## adsorbate-free wurtzite-structure ZnO(10-10), ordered monolayer of the carboxylic acid C11H5F17O2 (R-COOH → RCOO* + H*, R = 1H,1H,2H,2H-perfluorodecyl, H* on a surface anion), Γ = 1.99 molecules nm⁻², 1/cell
rev-vdW-DF2 results
remark: this kind of calculation missed its lab check; such tilts were far too large
tilt angle of the tails relative to the surface normal: 63 °

## bare tetragonal SrTiO3(001), TiO2-ended, ordered monolayer of the sulfonic acid C4H10O3S (R-SO3H → RSO3* + H*, R = butyl, H* on a surface anion), 3.3 molecules per nm², 1 per cell
rev-vdW-DF2 results
remark: this kind of calculation missed its lab check; such tilts were far too large
tilt angle of the tails relative to the surface normal: 50 °

## bare Au(111) substrate, ordered monolayer of the phosphonic acid C11H25O4P (R-PO(OH)2 → RPO3H* + ½ H2, R = 11-hydroxyundecyl), Γ = 3.43 molecules nm⁻², 1/cell
rev-vdW-DF2 results
remark: this kind of calculation missed its lab check; such tilts were far too large; without the herringbone reconstruction
tilt angle of the tails relative to the surface normal: 53 °

## bare rutile SnO2(110), ordered monolayer of the thiol C6HF5S (R-SH → RS* + H*, R = pentafluorophenyl, H* on a surface anion), 2.33 molecules per nm², 1 per cell
rev-vdW-DF2 results
remark: this kind of calculation missed its lab check; sensitive to the slab's thickness; such tilts were far too large
tilt angle of the tails relative to the surface normal: 54 °

## bare Re(0001) substrate, ordered monolayer of the amine C10H6F17N (R-NH2 → RNH2*, R = 1H,1H,2H,2H-perfluorodecyl), Γ = 3.81 molecules nm⁻², 1/cell
rev-vdW-DF2 results
remark: this kind of calculation missed its lab check; such tilts were far too large
tilt angle of the tails relative to the surface normal: 21 °

## bare Ta(110), ordered monolayer of the phosphonic acid C8H19O3P (R-PO(OH)2 → RPO3* + H2, R = octyl), 4.35 molecules per nm², 1 per cell
rev-vdW-DF2 results
remark: this kind of calculation missed its lab check; such tilts were far too large
tilt angle of the tails relative to the surface normal: 36 °

## adsorbate-free θ-phase TaN(0001) with Ta as the top layer, ordered monolayer of the phosphonic acid C18H39O3P (R-PO(OH)2 → RPO3H* + ½ H2, R = octadecyl), Γ = 4.48 molecules nm⁻², 1/cell
rev-vdW-DF2 results
remark: this kind of calculation missed its lab check; such tilts were far too large
tilt angle of the tails relative to the surface normal: 40 °

## bare Pt(111) substrate, ordered monolayer of the carboxylic acid C12H24O2 (R-COOH → RCOO* + ½ H2, R = undecyl), Γ = 5 molecules nm⁻², 1/cell
rev-vdW-DF2 results
remark: this kind of calculation missed its lab check; such tilts were far too large
tilt angle of the tails relative to the surface normal: 33 °

## clean (110) facet of NiAl, ordered monolayer of the thiol C11H24OS (R-SH → RS* + ½ H2, R = 11-hydroxyundecyl), Γ = 4.33 molecules nm⁻², 1/cell
rev-vdW-DF2 results
remark: this kind of calculation missed its lab check; such tilts were far too large
tilt angle of the tails relative to the surface normal: 44 °

## bare Al(111), ordered monolayer of the phosphonic acid C4H11O3P (R-PO(OH)2 → RPO3* + H2, R = butyl), 3.63 molecules per nm², 1 per cell
rev-vdW-DF2 results
remark: this kind of calculation missed its lab check; such tilts were far too large
tilt angle of the tails relative to the surface normal: 45 °

## bare Co(0001) substrate, ordered monolayer of the phosphonic acid C18H39O3P (R-PO(OH)2 → RPO3H* + ½ H2, R = octadecyl), Γ = 3.81 molecules nm⁻², 1/cell
rev-vdW-DF2 results
remark: this kind of calculation missed its lab check; such tilts were far too large
tilt angle of the tails relative to the surface normal: 52 °

## bare Nb(110) substrate, ordered monolayer of the carboxylic acid C11H5F17O2 (R-COOH → RCOO* + ½ H2, R = 1H,1H,2H,2H-perfluorodecyl), Γ = 2.61 molecules nm⁻², 1/cell
rev-vdW-DF2 results
remark: this kind of calculation missed its lab check; such tilts were far too large; a carboxylate has bent over, and binds through its carbon too
tilt angle of the tails relative to the surface normal: 48 °

## clean rutile TiO2(110) slab, ordered monolayer of the amine C10H6F17N (R-NH2 → RNH2*, R = 1H,1H,2H,2H-perfluorodecyl), Γ = 2.61 molecules nm⁻², 1/cell
rev-vdW-DF2 results
remark: this kind of calculation missed its lab check; sensitive to the slab's thickness; such tilts were far too large
tilt angle of the tails relative to the surface normal: 51 °

## bare Ir(111) substrate, ordered monolayer of the phosphonic acid C6H6F9O3P (R-PO(OH)2 → RPO3H* + ½ H2, R = 1H,1H,2H,2H-perfluorohexyl), Γ = 2.62 molecules nm⁻², 1/cell
rev-vdW-DF2 results
remark: this kind of calculation missed its lab check; such tilts were far too large
tilt angle of the tails relative to the surface normal: 57 °

## bare WC(0001), ending in W, ordered monolayer of the carboxylic acid C19H38O2 (R-COOH → RCOO* + ½ H2, R = octadecyl), 4.55 molecules per nm², 1 per cell
rev-vdW-DF2 results
remark: this kind of calculation missed its lab check; such tilts were far too large; a carboxylate has bent over, and binds through its carbon too
tilt angle of the tails relative to the surface normal: 38 °

## 4H-SiC(0001), with one OH on each top Si atom, ordered monolayer of the aminosilane C10H17NSi (O-H* + R-SiMe2(NMe2) → O-SiMe2R* + HNMe2, R = phenyl), 2.04 molecules per nm², 1 per cell
rev-vdW-DF2 results
remark: this kind of calculation missed its lab check; on the hexagonally stacked one of this polytype's two terraces; such tilts were far too large; the reference surface relaxed to a lower form
tilt angle of the tails relative to the surface normal: 58 °

## bare GaN(10-10), ordered monolayer of the sulfonic acid C6H6O3S (R-SO3H → RSO3* + H*, R = phenyl, H* on a surface anion), 3.04 molecules per nm², 1 per cell
rev-vdW-DF2 results
remark: this kind of calculation missed its lab check; such tilts were far too large
tilt angle of the tails relative to the surface normal: 53 °

## (111)-oriented germanium passivated with one hydrogen atom on each topmost atom, ordered monolayer of the alkyne C14H26 (Ge-H* + R-C≡CH → Ge-CH=CHR*, R = dodecyl), Γ = 3.61 molecules nm⁻², 1/cell
rev-vdW-DF2 results
remark: this kind of calculation missed its lab check; such tilts were far too large
tilt angle of the tails relative to the surface normal: 52 °

## clean (110) facet of RuAl, ordered monolayer of the thiol C12H23F3S (R-SH → RS* + ½ H2, R = 12,12,12-trifluorododecyl), Γ = 3.99 molecules nm⁻², 1/cell
rev-vdW-DF2 results
remark: this kind of calculation missed its lab check; r2SCAN+rVV10's magnetism here may be an artefact; such tilts were far too large
tilt angle of the tails relative to the surface normal: 43 °